Calculated properties

Crystal & Space group & Case & Functional & Remark & Result \\
\hline
Mg$_{2}$BaP$_{2}$ & P$\bar{3}$m1, trigonal & (0001) face, a half-occupied layer of Ba termination above P, from the bulk band edges & r2SCAN+rVV10 & The ionisation energy lies outside the usual range, so it may be wrong & EA 0.2 eV \\
WFeTe$_{2}$ & P3m1, trigonal & - & r2SCAN+rVV10 & - & E$_{exfol}$ 26.1 meV/Å²; E$_{exfoliation}$ 86 meV/atom; vacuum level difference between the two sides of the monolayer 0.32 eV; layer thickness between outermost atomic planes 3.70 Å \\
Al$_{2}$Sr$_{3}$Si$_{2}$ & Immm, orthorhombic & neutral V$_{\mathrm{Si}}$, Si-rich & DFT-r2SCAN & - & formation energy 2.6 eV \\
Ga$_{4}$BaO$_{7}$ & Pmn2$_{1}$, orthorhombic & F$_{\mathrm{O}}$, site 4b at 0.13 0.72 0.86 & r2SCAN with HSE06 band edges & - & ε(1+/1−) − E$_{v}$ 3.92 eV; E$_{c}$ − ε(1+/1−) 0.66 eV \\
K2MoOCl5 & Pnma & (001) surface, ending in Cl over OCl and Cl, from the bulk band edges & DFT-HSE06 & - & ionization potential 7.5 eV \\
HfScSb & P4/nmm, tetragonal & (100) face, HfScSb termination above HfScSb & DFT-r2SCAN & - & out-of-plane displacement of outer scandium atoms (positive away from the slab centre) -0.07 Å; out-of-plane displacement of outer hafnium atoms (positive away from the slab centre) 0.03 Å; out-of-plane displacement of outer antimony atoms (positive away from the slab centre) 0.11 Å \\
Al$_{2}$SbAs & P$\bar{4}$m2, tetragonal & V$_{\mathrm{Sb}}$ & r2SCAN+rVV10 with HSE06 band edges & further charges may be stable & emission FWHM at 300 K for electron capture in charge state +1 0.36 eV \\
GaAlP2 & R3m & Cr on Ga's site, in the growth that favours it most & r2SCAN with HSE06 band edges & - & formation energy (E$_{F}$ = E$_{g}$/2) 1.63 eV \\
Al$_{2}$CS & I$\bar{4}$2d, tetragonal & C$_{\mathrm{S}}$ & r2SCAN with HSE06 band edges & further charges may be stable & number of unpaired electrons in the +4 charge state 0.00; number of unpaired electrons in the +3 charge state 1; number of unpaired electrons in the +2 charge state 0.00; number of unpaired electrons in the -1 charge state 1; number of unpaired electrons in the -2 charge state 0.00 \\
SrBa$_{2}$O$_{3}$ & Fddd, orthorhombic & (010) face, SrBa2O3 termination above SrBa2O3, from the bulk band edges & DFT-HSE06 & - & EA 0.4 eV \\
Si2Se3S & Cm & interstitial H, in the growth that favours it most & r2SCAN+rVV10 with HSE06 band edges & - & formation energy (E$_{F}$ = E$_{g}$/2) 1.91 eV \\
YWN3 & C2/c & W vacancy, in the growth that favours it most & r2SCAN with HSE06 band edges & further charges may be stable & E$_{form}$ at the VBM (q = +4) 2.29 eV; E$_{form}$ at the VBM (q = +3) 2.12 eV; E$_{form}$ at the VBM (q = +2) 2.66 eV; E$_{form}$ at the VBM (q = +1) 4.35 eV; E$_{form}$ at the VBM (q = 0) 5.75 eV; E$_{form}$ at the VBM (q = -1) 8.29 eV \\
PdHf$_{2}$ & I4/mmm, tetragonal & (101) face, a half-occupied layer of Pd termination above Hf & DFT-r2SCAN & - & γ$_{surf}$ 2.1 J m-2 \\
Pd$_{2}$Zr & I4/mmm, tetragonal & (110) face, Pd2Zr termination above Pd2Zr & DFT-r2SCAN & - & γ$_{surf}$ 1.5 J m-2 \\
BaSrMnSe3 & Pnma & (100) surface, ending in Ba over Se, from the bulk band edges & r2SCAN+rVV10 & - & EA 2.4 eV \\
Ge$_{3}$SiO$_{8}$ & P3$_{2}$21, trigonal & Ge$_{\mathrm{i}}$, in the growth that favours it most & r2SCAN with HSE06 band edges & further charges may be stable & formation energy (E$_{F}$ = E$_{g}$/2) 2.03 eV \\